First-principles data

Formula, System, Method, Remark, Result
pristine Co(0001), "ordered monolayer of the amine C4H11N (R-NH2 → RNH2*, R = butyl), Γ = 5.44 molecules nm⁻², 2/cell", optB88-vdW on rev-vdW-DF2 geometries, not checked against measurements, SAM formation energy per molecule vs the unfunctionalized surface and gas-phase precursor (negative if exothermic) -1.11 eV
bare monoclinic HfO2(-111), "ordered monolayer of the thiol C7H8S (R-SH → RS* + H*, R = benzyl, H* on a surface anion), 2.29 molecules per nm², 1 per cell", BEEF-vdW on rev-vdW-DF2 geometries, not checked against measurements, SAM formation energy per molecule vs the unfunctionalized surface and gas-phase precursor (negative if exothermic) -1.38 eV
clean anatase TiO2(101) surface, "ordered monolayer of the carboxylic acid C19H38O2 (R-COOH → RCOO* + H*, R = octadecyl, H* on a surface anion), Γ = 3.45 molecules nm⁻², 2/cell", r2SCAN+rVV10 on rev-vdW-DF2 geometries, not checked against measurements, SAM formation energy per molecule vs the unfunctionalized surface and gas-phase precursor (negative if exothermic) -2.88 eV
adsorbate-free Cu2O(111), "ordered monolayer of the sulfonic acid C12H26O3S (R-SO3H → RSO3* + H*, R = dodecyl, H* on a surface anion), Γ = 3.23 molecules nm⁻², 1/cell", r2SCAN+rVV10 on rev-vdW-DF2 geometries, not checked against measurements; a non-stoichiometric surface may be more stable; includes a rearrangement of the surface, SAM formation energy per molecule vs the unfunctionalized surface and gas-phase precursor (negative if exothermic) -3.12 eV
pristine Au(111), "ordered monolayer of the phosphonic acid C12H27O3P (R-PO(OH)2 → RPO3* + H2, R = dodecyl), Γ = 3.43 molecules nm⁻², 1/cell", BEEF-vdW on rev-vdW-DF2 geometries, not checked against measurements; without the herringbone reconstruction, SAM formation energy per molecule vs the unfunctionalized surface and gas-phase precursor (negative if exothermic) 0.83 eV; Φ_bare 5.37 eV
pristine W(110), "ordered monolayer of the amine C6H7N (R-NH2 → RNH2*, R = phenyl), Γ = 3.54 molecules nm⁻², 1/cell", rev-vdW-DF2, not checked against measurements, SAM formation energy per molecule vs the unfunctionalized surface and gas-phase precursor (negative if exothermic) -1.33 eV; SAM formation energy per area vs the unfunctionalized surface and gas-phase precursor (favorable when negative) -4.7 eV/nm²; Φ_bare 5.07 eV
pristine Mo(110), "ordered monolayer of the alcohol C18H38O (R-OH → RO* + ½ H2, R = octadecyl), Γ = 4.77 molecules nm⁻², 1/cell", optB88-vdW on rev-vdW-DF2 geometries, not checked against measurements, SAM formation energy per molecule vs the unfunctionalized surface and gas-phase precursor (negative if exothermic) -3.77 eV
pristine Ru(0001), "ordered monolayer of the sulfonic acid C18H38O3S (R-SO3H → RSO3* + ½ H2, R = octadecyl), Γ = 3.17 molecules nm⁻², 1/cell", optB88-vdW on rev-vdW-DF2 geometries, not checked against measurements, SAM formation energy per molecule vs the unfunctionalized surface and gas-phase precursor (negative if exothermic) -3.81 eV
bare TiN(100), "ordered monolayer of the thiol C11H24S (R-SH → RS* + ½ H2, R = undecyl), 3.74 molecules per nm², 1 per cell", rev-vdW-DF2, not checked against measurements, SAM formation energy per molecule vs the unfunctionalized surface and gas-phase precursor (negative if exothermic) -1.97 eV; SAM formation energy per area vs the unfunctionalized surface and gas-phase precursor (favorable when negative) -7.4 eV/nm²; Φ_bare 3.20 eV
bare (0001) surface of α-Al2O3, "ordered monolayer of the sulfonic acid C6H6O3S (R-SO3H → RSO3* + H*, R = phenyl, H* on a surface anion), Γ = 3.41 molecules nm⁻², 2/cell", BEEF-vdW on rev-vdW-DF2 geometries, not checked against measurements, SAM formation energy per molecule vs the unfunctionalized surface and gas-phase precursor (negative if exothermic) -2.85 eV
pristine Cu(100), "ordered monolayer of the phosphonic acid C8H19O3P (R-PO(OH)2 → RPO3* + H2, R = octyl), Γ = 5.26 molecules nm⁻², 2/cell", optB88-vdW on rev-vdW-DF2 geometries, not checked against measurements, SAM formation energy per molecule vs the unfunctionalized surface and gas-phase precursor (negative if exothermic) -1.34 eV
H-terminated Si(111) (one H per surface Si atom), "ordered monolayer of the alkene C13H26 (Si-H* + R-CH=CH2 → Si-CH2CH2R*, R = undecyl), Γ = 3.91 molecules nm⁻², 2/cell", rev-vdW-DF2, not checked against measurements, SAM formation energy per molecule vs the unfunctionalized surface and gas-phase precursor (negative if exothermic) -2.25 eV; SAM formation energy per area vs the unfunctionalized surface and gas-phase precursor (favorable when negative) -8.8 eV/nm²
pristine Ir(111), "ordered monolayer of the thiol C18H38S (R-SH → RS* + ½ H2, R = octadecyl), Γ = 4.49 molecules nm⁻², 2/cell", optB88-vdW on rev-vdW-DF2 geometries, not checked against measurements; a thicker slab probably binds a little more strongly, SAM formation energy per molecule vs the unfunctionalized surface and gas-phase precursor (negative if exothermic) -3.72 eV
pristine Ag(111), "ordered monolayer of the phosphonic acid C4H11O3P (R-PO(OH)2 → RPO3H* + ½ H2, R = butyl), Γ = 3.97 molecules nm⁻², 2/cell", r2SCAN+rVV10 on rev-vdW-DF2 geometries, not checked against measurements, SAM formation energy per molecule vs the unfunctionalized surface and gas-phase precursor (negative if exothermic) -1.67 eV; Φ_bare 4.55 eV
bare Ta(110), "ordered monolayer of the phosphonic acid C18H39O3P (R-PO(OH)2 → RPO3H* + ½ H2, R = octadecyl), 5.21 molecules per nm², 2 per cell", BEEF-vdW on rev-vdW-DF2 geometries, not checked against measurements, SAM formation energy per molecule vs the unfunctionalized surface and gas-phase precursor (negative if exothermic) -3.52 eV; Φ_bare 5.01 eV
bare monoclinic WO3(001) substrate, "ordered monolayer of the alcohol C18H38O (R-OH → RO* + H*, R = octadecyl, H* on a surface anion), Γ = 3.69 molecules nm⁻², 2/cell", r2SCAN+rVV10 on rev-vdW-DF2 geometries, "not checked against measurements; protons moved, so the layer isn't quite the equation's product", SAM formation energy per molecule vs the unfunctionalized surface and gas-phase precursor (negative if exothermic) -2.76 eV